Simulation summary

## MgRhGa (space group #189)
r2SCAN meta-GGA results
heat of formation: -0.5 eV atom⁻¹

## SrLaAg2Sn2 (space group P-3m1), on the lattice of SrLaAg2Ge2
DFT (PBEsol) results
ρλ along the c-axis: 18.09 10⁻¹⁶ Ω m²

## Ga3AsSb2 (space group #36)
r2SCAN meta-GGA results
min. optical phonon freq. at Γ (imag. as negative): 44.79 cm^-1
mean κ_lat (T = 300 K): 18.58 W/(m·K)
direction-averaged lattice contribution to the thermal conductivity at 300 K with every element isotopically pure: 18.90 W/(m·K)

## ScIn2AlN4 (space group R-3m)
r2SCAN meta-GGA results
electron band mass: 0.56 m₀